First-principles data

1. ZrSnS2TeSe in P3m1, 1 + 1 superlattice: GGA-PBEsol density of states within about 0.4 eV of the Fermi energy 0.298 states/eV per atom
2. NbW2 intermetallic in Fmmm: vdW-DF-C09 density of states within about 0.4 eV of the Fermi energy 0.476 states/eV per atom